crystal, case, method, remark, reaction barrier referenced to the separately adsorbed reactants [eV]
reaction Ni(tmeda)Cl2* + Al(CH3)2* → Ni(tmeda)Cl* + Al(CH3)2Cl* on Al-terminated NiAl(100), tmeda: tetramethylethylenediamine, rev-vdW-DF2, "this method missed its lab check; the barrier may be far too high, as the path may not begin at the reactant's lowest pose; only an estimate, as no saddle converged", 0.92